crystal & space group & system & method & remark & smallest-magnitude principal value of the ¹⁴N hyperfine tensor [MHz] & intermediate-magnitude principal value of the ¹⁴N hyperfine tensor [MHz] & ¹⁴N HFC tensor principal value of greatest magnitude [MHz] & core-polarization contribution to the ¹⁴N isotropic hyperfine coupling constant [MHz] \\
\hline
β-trisilicon tetranitride & - & C-for-N substitution (C$_\text{N}$), charge 0, spin 1/2, on the N site with 3 Si at a mean 1.73 Å, about C3h symmetry, nucleus: N with 3 Si at 1.73 Å, 5.79 Å from the atom with the most spin, mean of 2 alike & HSE06 & - & 0.10 & 0.10 & 0.69 & -0.16 \\
Si2N2O & Cmc21 & vacancy of N next to interstitial H, charge -1, spin 1/2, about C1 symmetry, nucleus: N with 3 Si at 1.71 to 1.81 Å, 1.81 Å from the atom with the most spin & HSE06 & this charge is never the stable one & 35.8 & 36.1 & 42.7 & -1.34 \\
wurtzite aluminium nitride & P6$_{3}$mc, hexagonal & Al on the N site (Al$_\text{N}$), charge 0, spin 1, about C3v symmetry, nucleus: N with 4 Al at 1.87 to 1.92 Å, 3.17 Å from the atom with the most spin, mean of 6 alike & HSE06 & - & 7.24 & 7.29 & 11.9 & -1.35 \\
wurtzite GaN & P63mc & As on Ga's site, charge +1, spin 1/2, about C3v symmetry, nucleus: N with 4 Ga at 1.93 to 1.95 Å, 3.05 Å from the atom with the most spin, mean of 3 alike & HSE06 & this charge is never the stable one & 4.43 & 4.45 & 6.29 & -0.47 \\
h-boron nitride & P6$_{3}$/mmc, hexagonal & B-site vacancy (V$_\text{B}$), at the measured lattice, charge -2, spin 1/2, about Cs symmetry, nucleus: N with 3 B at 1.44 to 1.49 Å, 2.47 Å from the atom with the most spin, mean of 2 alike & HSE06 & - & 7.25 & 7.29 & 11.2 & -1.07 \\